ScPd$_{14}$Zn (P4/mmm) by OFR2 -> electronic DOS in a window of about ±0.4 eV centered on the Fermi energy 1.121 states/eV per atom
Ni3Ti-type TiPt$_3$, Hf$_{\mathrm{Pt}}$ (site 1 of 2), 1 in 24 by r2SCAN -> electronic DOS in a window of about ±0.4 eV centered on the Fermi energy 0.538 states/eV per atom
NbWIrO9 (P3), neutral Nb interstitial, 36-atom cell by HSE06 -> electronic DOS in a window of about ±0.4 eV centered on the Fermi energy 0.195 states/eV per atom
Y$_3$PSb$_2$ (Fmmm) by HSE06 -> electronic DOS in a window of about ±0.4 eV centered on the Fermi energy 0.084 states/eV per atom, G$_{VRH}$ 45.17 GPa, Hill-averaged Young's modulus 111.5 GPa, ν (Hill average) 0.234, polycrystalline longitudinal sound velocity 4.870 km s⁻¹, transverse sound velocity v$_t$ of the polycrystalline aggregate 2.871 km s⁻¹
SrLaRh2N2 (P-4m2) by vdW-DF-cx -> electronic DOS in a window of about ±0.4 eV centered on the Fermi energy 0.397 states/eV per atom
Sc$_{10}$Ga$_3$Bi$_3$ (P$\bar{6}$2m), O$_{\mathrm{i}}^{×}$, 32-atom cell by r²SCAN+rVV10 -> electronic DOS in a window of about ±0.4 eV centered on the Fermi energy 0.644 states/eV per atom
Pd12Sn3Bi (P4/mmm), neutral Pd vacancy (site 1 of 5), 32-atom cell by r²SCAN+SOC -> electronic DOS in a window of about ±0.4 eV centered on the Fermi energy 0.318 states/eV per atom
RuNi$_3$Si$_4$ (R3), Sb$_{\mathrm{Si}}$ (next to 6 Ni, 1 Ru and 6 Si), 1 in 16 by MVS -> electronic DOS in a window of about ±0.4 eV centered on the Fermi energy 0.289 states/eV per atom
enargite-type Cu$_3$SbS$_4$, Au$_{\mathrm{Sb}}$, 1 in 4 by PBEsol -> electronic DOS in a window of about ±0.4 eV centered on the Fermi energy 0.428 states/eV per atom
YFeC (P4$_2$/mmc), Zn$_{\mathrm{Fe}}$, 1 in 8 by PBEsol -> electronic DOS in a window of about ±0.4 eV centered on the Fermi energy 0.717 states/eV per atom, spin polarisation in the vicinity of the Fermi level -33.09 %, total magnetization of the cell 6.494 μB, maximum site-projected spin moment 1.183 μB
SnGe$_3$ (C2), V$_{\mathrm{Ge}}^{×}$ (site 5 of 5), 36-atom cell by SCAN -> electronic DOS in a window of about ±0.4 eV centered on the Fermi energy 0.198 states/eV per atom
Cs$_2$TcBr$_4$I$_2$ (I4/mmm), V$_{\mathrm{Cs}}^{×}$, 36-atom cell by PBEsol (remark: doubtful: a missing or small moment may come from starting with too little spin, or none) -> electronic DOS in a window of about ±0.4 eV centered on the Fermi energy 0.783 states/eV per atom
Y$_3$NbRu$_4$ (P4/mmm), V$_{\mathrm{Ru}}^{×}$ (9-fold site), 32-atom cell by HSE06 -> electronic DOS in a window of about ±0.4 eV centered on the Fermi energy 0.431 states/eV per atom
Sr$_2$MgIr$_4$Ge$_3$ (P$\bar{4}$m2), H$_{\mathrm{i}}^{×}$, 30-atom cell by r²SCAN+rVV10+SOC -> electronic DOS in a window of about ±0.4 eV centered on the Fermi energy 0.359 states/eV per atom
Ca$_2$Ni$_4$PAs$_3$ (P$\bar{4}$m2) by HSE06 -> electronic DOS in a window of about ±0.4 eV centered on the Fermi energy 0.422 states/eV per atom
Ca6YSe8 (Fm-3m), neutral H interstitial, 30-atom cell by rev-vdW-DF2 -> electronic DOS in a window of about ±0.4 eV centered on the Fermi energy 0.281 states/eV per atom
SrMo$_6$Se$_8$ (R$\bar{3}$), W$_{\mathrm{Mo}}$, 1 in 12 by HSE06 (remark: doubtful: the cells may differ in a second way, such as a distortion that only some of them made, so their differences needn't come from the stated change) -> electronic DOS in a window of about ±0.4 eV centered on the Fermi energy 0.278 states/eV per atom
Rh3AuZn4 (Pmmm), Ni substituting for Zn (next to 4 Au and 4 Rh), 1 in 16 by HSE06 -> electronic DOS in a window of about ±0.4 eV centered on the Fermi energy 0.286 states/eV per atom
PrRu4As12 (Im-3), Ir substituting for Ru, 1 in 8 by HISS -> electronic DOS in a window of about ±0.4 eV centered on the Fermi energy 0.262 states/eV per atom, spin polarisation in the vicinity of the Fermi level 3.30 %, total magnetization of the cell 3.965 μB, maximum site-projected spin moment 2.031 μB
TaMo$_3$Se$_7$Te (P3m1) by r2SCAN -> electronic DOS in a window of about ±0.4 eV centered on the Fermi energy 0.224 states/eV per atom
Hf$_3$TaNi$_2$ (Fmm2), V$_{\mathrm{Hf}}^{×}$ (next to 7 Hf, 4 Ni and 4 Ta), 36-atom cell by r2SCAN -> electronic DOS in a window of about ±0.4 eV centered on the Fermi energy 0.907 states/eV per atom
HfSnS$_3$Te (Cm), V$_{\mathrm{Hf}}^{×}$ (5-fold site), 24-atom cell by r2SCAN (remark: doubtful: the average over energy may be far from the value at the Fermi level itself, and can even change the other way) -> electronic DOS in a window of about ±0.4 eV centered on the Fermi energy 0.081 states/eV per atom
HfRh6Sn (P4/mmm), Bi substituting for Sn, 1 in 4 by PBEsol -> electronic DOS in a window of about ±0.4 eV centered on the Fermi energy 0.886 states/eV per atom
LaCo$_4$B (P6/mmm), Ni$_{\mathrm{Co}}$ (6-fold site), 12.5% Ni by r2SCAN -> electronic DOS in a window of about ±0.4 eV centered on the Fermi energy 0.885 states/eV per atom, spin polarisation in the vicinity of the Fermi level -62.97 %, total magnetization of the cell 6.491 μB, maximum site-projected spin moment 1.849 μB
MoCr$_2$ (Fd$\bar{3}$m) by r2SCAN -> electronic DOS in a window of about ±0.4 eV centered on the Fermi energy 1.247 states/eV per atom
TaNb$_2$C$_3$ (C2/m), V$_{\mathrm{Nb}}^{×}$ (site 1 of 3), 36-atom cell by HSE06 -> electronic DOS in a window of about ±0.4 eV centered on the Fermi energy 0.247 states/eV per atom
GdH3 (P-3c1), neutral H vacancy (5-fold site), 24-atom cell by r2SCAN -> electronic DOS in a window of about ±0.4 eV centered on the Fermi energy 0.063 states/eV per atom, total magnetization of the cell 42.97 μB, maximum site-projected spin moment 6.848 μB
Zr$_3$NbAl$_2$C$_2$ (P3m1), Nb$_{\mathrm{Zr}}^{×}$ (site 1 of 3), 32-atom cell by HSE06 -> electronic DOS in a window of about ±0.4 eV centered on the Fermi energy 0.277 states/eV per atom
CoPtNi2Si5 (P3m1), As substituting for Si (site 5 of 5), 1 in 20 by r2SCAN -> electronic DOS in a window of about ±0.4 eV centered on the Fermi energy 0.363 states/eV per atom
MgPt$_6$Al (P4/mmm), V$_{\mathrm{Pt}}^{×}$ (next to 4 Mg and 8 Pt), 32-atom cell by r²SCAN+SOC -> electronic DOS in a window of about ±0.4 eV centered on the Fermi energy 0.683 states/eV per atom
Ca$_2$PdIn$_8$ (P4/mmm), Ti$_{\mathrm{Ca}}$, 12.5% Ti by OFR2 -> electronic DOS in a window of about ±0.4 eV centered on the Fermi energy 0.433 states/eV per atom
Mg$_2$Ni$_3$In$_3$ (P6$_3$/mcm), Mg$_{\mathrm{i}}^{×}$, 32-atom cell by HSE06 -> electronic DOS in a window of about ±0.4 eV centered on the Fermi energy 0.215 states/eV per atom